DFT results

When a nanosheet of Zn2PI is calculated with PBE+D3 (remark: doubtful), the ionization potential is 4.09 eV. We ran PBEsol on bcc indium and found that its density of states within about 0.2 eV of the Fermi level is 0.468 states/eV per atom and its mean Fermi velocity is 14.75 10⁵ m/s.